Calculated properties

formula & space group & case & theory & remark & result \\
\hline
MgIn2TiO6 & R3 & (11-20) surface, ending in O over O and O, from the bulk band edges & HSE06 & - & IP 7.76 eV \\
CdIn4P4Se & R3m & P vacancy, site 3a at 0 0 0.05 & HSE06 & further charges may be stable & (3+/+) charge transition level above the VBM 0.37 eV; (3+/+) charge transition level below the CBM 0.88 eV; (+/-) charge transition level above the VBM 1.17 eV; (+/-) charge transition level below the CBM 0.08 eV \\
cubic scandium(III) oxide & Ia-3 & complex of a vacancy on the Sc sublattice and N substituting for O & PBE0 & - & association energy for N_O⁴⁺ + V_Sc⁰ -> (N_O-V_Sc)⁴⁺ (positive if bound) 5.01 eV; association energy for N_O²⁺ + V_Sc⁰ -> (N_O-V_Sc)²⁺ (positive if bound) 5.40 eV; association energy for N_O⁺ + V_Sc⁰ -> (N_O-V_Sc)⁺ (positive if bound) 4.98 eV; association energy for N_O⁰ + V_Sc⁰ -> (N_O-V_Sc)⁰ (positive if bound) 4.38 eV; association energy for N_O⁰ + V_Sc³⁻ -> (N_O-V_Sc)³⁻ (positive if bound) 0.17 eV; association energy for N_O⁻ + V_Sc³⁻ -> (N_O-V_Sc)⁴⁻ (positive if bound) -1.44 eV \\
Y3BiO7 & P-1 & Bi on the Y site, site 2i at 0.46 0.99 0.25, in equilibrium with the phases into which the crystal would decompose & r2SCAN with HSE06 band edges & further charges may be stable & formation energy (charge +2, Fermi level at VBM) -2.69 eV; formation energy (charge +1, Fermi level at VBM) -1.04 eV; formation energy (charge 0, Fermi level at VBM) 0.72 eV \\
Ba3Sc2O6(103) surface & I4/mmm & terminated by Ba over 2 O, from the bulk band edges & r2SCAN & - & conduction band minimum below the vacuum level 0.85 eV \\
h-boron nitride & P6_3/mmc & complex of B on the N site and Al substituting for B & r2SCAN & - & (2+/+) charge transition level above the VBM 0.19 eV; (+/0) charge transition level above the VBM 1.18 eV; (0/-) charge transition level above the VBM 2.96 eV; (-/2-) charge transition level above the VBM 4.20 eV \\
Ag2HgSiTe2Se2(100) surface & C2 & terminated by Ag over Te, from the bulk band edges & HSE06 & - & IP 5.20 eV \\
Y3AsO6(010) surface & Cmc2_1 & terminated by As over 2 O, O and 2 Y, from the bulk band edges & HSE06 & - & IP 4.85 eV \\
Na4CdU3N8 & R-3m & Eu on Na's site, site 3a at 0 0 0, in equilibrium with the phases into which the crystal would decompose & r2SCAN with HSE06 band edges & further charges may be stable & formation energy (charge +2, Fermi level at VBM) -2.18 eV; formation energy (charge +1, Fermi level at VBM) -1.21 eV; formation energy (charge 0, Fermi level at VBM) 0.14 eV \\
CdZn3Se4 & P-43m & F substituting for Se & r2SCAN with HSE06 band edges & - & (+/-) charge transition level above the VBM 1.79 eV; (+/-) charge transition level below the CBM 0.30 eV \\
zirconium(IV) sulfide (ZrS2) & P6_3mc & Cl substituting for S, site 2a at 0 0 0.12, in the growth that favours it most & r2SCAN+rVV10 with HSE06 band edges & - & formation energy (charge +1, Fermi level at VBM) -1.23 eV; formation energy (charge 0, Fermi level at VBM) 0.50 eV \\
YGaS3 & Ama2 & S on the Ga site & HSE06 & further charges may be stable & (-/2-) charge transition level above the VBM 2.53 eV; (-/2-) charge transition level below the CBM 0.32 eV; (2-/3-) charge transition level above the VBM 2.81 eV; (2-/3-) charge transition level below the CBM 0.03 eV \\
Ti2V2Ru(101) surface & I4/mmm & terminated by Ti over V & r2SCAN & - & γ_surf 2.56 J m-2 \\
Cd3ZnO4 & Pmn21 & Li on Zn's site, in the growth that favours it most & r2SCAN with HSE06 band edges & - & formation energy (charge +1, Fermi level at VBM) 1.72 eV; formation energy (charge -1, Fermi level at VBM) 2.21 eV \\
rock salt barium telluride & - & F substituting for Te & HSE06 & - & (+/0) charge transition level above the VBM 2.26 eV; (+/0) charge transition level below the CBM 0.04 eV \\
ZrO2 & - & Ni migration by the interstitial mechanism, monoclinic, charge +2 & HSE06 & At the highest saddle the closed shell isn't the lowest electronic state; If the spin changes on the way, to 2 unpaired electrons, the barrier in r2SCAN could be as low as 3.06 eV; If the spin changes on the way, to 2 unpaired electrons, the barrier in HSE06 could be as low as 2.79 eV; this method missed its lab check & migration energy barrier E_m within the (1 0 0) plane 3.66 eV \\